Calculated properties

Crystal & Case & Theory & Remark & Mo–Ge bond length of the newly formed bond in the product [Å] \\
\hline
Si0.5Ge0.5(100), with OH on each dimer's Si and H on its Ge, on alternate sides of the row & reaction Ge-H* + MoO2Cl2 → Ge-MoO2Cl* + HCl, 1.22 nm² cell & r2SCAN+rVV10 & one random arrangement of the alloy; other bonds change too & 2.63 \\